Simulation summary

Compound, Space group, Case, Functional, Result
WSiP3, P3m1, -, HSE06 hybrid DFT, calculated band gap 0.74 eV
chalcopyrite MgSnSb2, -, temperature: 300, "derived from AMSET without the carriers' screening of phonons (r2SCAN's bands fitted to HSE06's, with spin-orbit coupling), and from the phonons' Boltzmann equation (r2SCAN+rVV10)", peak figure of merit with electrons at 600 K for the lattice scaled from 300 K 0.63
Rb2AgGaAs2, Ibam, -, r2SCAN+rVV10, volume 26.8 Å³ per atom
monoclinic titanium monoxide, C2/m, -, r2SCAN+U, shear modulus 110 GPa; Young's modulus 274 GPa
K3Ba4Mn12Ga4As16, P-3m1, -, r2SCAN meta-GGA, formation energy -0.71 eV per atom
PtTiO4, Cmmm, temperature: 300, r2SCAN+U, lattice thermal conductivity in its best direction at 300 K by the Boltzmann equation in r2SCAN+U 48.72 W/(m K); mean lattice thermal conductivity with one isotope of each element at 300 K by the Boltzmann equation in r2SCAN+U 29.60 W/(m K); share of the heat-carrying phonons' scattering that is by four-phonon collisions at 300 K by the Boltzmann equation in r2SCAN+U 5.7 %; free path beyond which half of the heat is carried at 300 K by the Boltzmann equation in r2SCAN+U 54.5 nm; lattice thermal conductivity along a at 300 K by the Boltzmann equation in r2SCAN+U 19.48 W/(m K); lattice thermal conductivity along b at 300 K by the Boltzmann equation in r2SCAN+U 19.86 W/(m K)
SrLaHfTaO4N2, P21, -, HSE06 hybrid DFT, volume 13.4 Å³ per atom
SbAsTe3, C2/m, -, r2SCAN+rVV10, formation energy -0.07 eV per atom
CdBe5Se6, P-4m2, carriers: holes, "full matrix elements in PBEsol, on HSE06's bands", hole mobility from full matrix elements 55 cm²/(V s)
MgCu2Sn, P63/mmc, (11-20) facet, r2SCAN meta-GGA, surface energy 0.73 J/m²
NaY6Bi2MgTe6, P3m1, -, r2SCAN meta-GGA, resistivity at 300 K of a square wire 8 nm wide in r2SCAN 63.5 μΩ cm
Ag2InGaTe3Se, P1, "temperature: 900, bands: hse06, carriers: holes, doping: 19", "AMSET without the carriers' screening of phonons (r2SCAN's bands fitted to HSE06's, with spin-orbit coupling)", share of polar phonons in the pure crystal's scattering of holes at 900 K 89 %; rate at which polar phonons scatter holes in the pure crystal at 900 K 116.8 per ps; conductivity with 10¹⁹ holes per cm³ at 900 K by AMSET 26 S/cm; Seebeck coefficient with 10¹⁹ holes per cm³ at 900 K by AMSET 429 μV/K
La2Rh2O7, Fd-3m, -, r2SCAN meta-GGA, shear modulus 75 GPa; Young's modulus 199 GPa
GaAlSb2, P-4m2, "temperature: 300, bands: hse06, carriers: electrons, doping: 19", "strained cells' levels (r2SCAN, without spin-orbit coupling)", electrons' deformation potential 5.2 eV
RaAu, Cmcm, "wavelength: 633, thickness: 10", r2SCAN meta-GGA, least plasma energy over polarisations 3.58 eV; ratio of the second-greatest to the greatest of the three principal plasma energies 0.83; reflectance at 633 nm 53 %; plasmonic quality −ε1/ε2 at 633 nm 0.50; lightness L* 73; redness a* 4
Ca2NiSbO6, P-1, -, r2SCAN+U, formation energy -2.23 eV per atom
NaMg7V2O9F, P4/mmm, -, r2SCAN meta-GGA, volume 9.7 Å³ per atom
CuBe2BS4, Pmn21, -, r2SCAN meta-GGA, formation energy -0.83 eV per atom
Pd3SnO8, P21/c, "temperature: 900, carriers: electrons, doping: 19", r2SCAN's bands with HSE06's correction to the gap (with spin-orbit coupling), calculated band gap with spin-orbit coupling 1.75 eV
AgBi4Cu3O4Se4, P-42m, -, r2SCAN+rVV10, density 8.98 g/cm³; energy above competing phases 13 meV/atom; cohesive energy 3.75 eV/atom
Co2Ni13, P-1, (03-1) surface, r2SCAN meta-GGA, work function 4.92 eV
Ge3SiO8, P-4, -, r2SCAN meta-GGA, formation energy -2.03 eV per atom
BeAl2Ta2O9, Cc, -, r2SCAN meta-GGA, volume 10.0 Å³ per atom
MgZnIn4Ge2N8, P-4, -, r2SCANh, formation energy -0.28 eV per atom